{"formula": "SiO2 (amorphous, 4.1 surface OH per nm²)", "case": "N atom (in C8H25MoN4; bonded to 2 C and Mo; one of 3 alike) of reacted Mo(NMe2)4 (turned into C8H25MoN4 (with H from the slab, on O)), adsorbate coverage of 0.69 per nm²", "xc": "PBEsol ΔSCF on r2SCAN+rVV10 geometries", "remark": "not checked against measurements; one small patch, and a learned potential made the glass; the surface is metastable, as it has a lower form; other products may be lower", "core-level N 1s binding-energy shift (relative to N bonded to 2 C and Mo in gaseous Mo(NMe2)4) [eV]": -0.12}